{"formula": "Rb2InGaAs2O", "sg": "P1", "xc": "r2SCAN", "volume [Å³ per atom]": 26.2}